hcp Ti, point defect Co_Ti
functional: r2SCAN
local moment on the solute: 1.6 μB
change in the total moment from the defect: 2.0 μB

Au, Ru_Au–v_Au center, lowest-energy structure on the migration pathway
functional: r2SCAN
local moment on the solute: 1.9 μB
change in the total moment from the defect: 2.1 μB

hcp Co (P63/mmc), Nb on Co's site
functional: PBEsol
local moment on the solute: -0.4 μB
change in the total moment from the defect: -5.4 μB

bcc Fe (Im-3m), Sb on Fe's site
functional: PBEsol
local moment on the solute: 0.0 μB
change in the total moment from the defect: -2.8 μB

Ni (Fm-3m), Hf on Ni's site
functional: RPBE
local moment on the solute: -0.2 μB
change in the total moment from the defect: -3.9 μB

Cu, substitutional vanadium complexed with a monovacancy, lowest-energy structure on the migration pathway
functional: RPBE
local moment on the solute: 2.0 μB
change in the total moment from the defect: 2.9 μB

θ-TaN (P-6m2), Ge on Ta's site next to a vacancy of Ta, in the lowest form on its migration path
functional: r2SCAN
remark: not checked against measurements
local moment on the solute: 0.0 μB
change in the total moment from the defect: 1.1 μB

Mo, Mn_Mo–v_Mo center, lowest-energy structure on the migration pathway
functional: PBEsol
local moment on the solute: 2.0 μB
change in the total moment from the defect: 1.8 μB

Al (Fm-3m), Mn on Al's site next to a vacancy of Al, in the lowest form on its migration path
functional: RPBE
local moment on the solute: 2.7 μB
change in the total moment from the defect: 2.7 μB

Pt, point defect Ni_Pt
functional: PBEsol
local moment on the solute: 0.7 μB
change in the total moment from the defect: 2.1 μB

Ru, point defect Cr_Ru
functional: PBEsol
local moment on the solute: 0.0 μB
change in the total moment from the defect: 0.0 μB